Compound & Space group & Case & experimental value & Functional & Remark & Result \\
\hline
ZrMo₂ & I4₁/amd, #141 & neutral zirconium vacancy (VZr), under -0.8% of biaxial strain in the (001) plane, 24-atom cell & - & r2SCAN & - & DOS near E_F (about ±0.4 eV) 0.796 states/eV per atom \\
MgCdHgS₃ & P3m1, #156 & neutral hydrogen at an interstitial site (Hᵢ), 24-atom cell & - & PBEsol & - & maximum host-atom displacement 0.673 Å \\
beta-Ga₂Se₃ & - & germanium substitutional on gallium (GeGa) (site 1 of 2), 25% Ge & undoped Ga2Se3 (β, Cc): band gap = 2.04 eV (77 K, indirect, electroabsorption) & MS2 & - & calculated largest eigenvalue gap in the neighborhood of the Fermi level 0.707 eV; calculated energy separation between the highest filled and lowest empty states 0.000 eV \\
SnSi4C5 & P3m1 & neutral Si vacancy (site 2 of 4), 30-atom cell, from the pure elements & - & revPBE & doubtful: it includes the strain energy of another functional's geometry & defect formation enthalpy ΔH_f 6.92 eV \\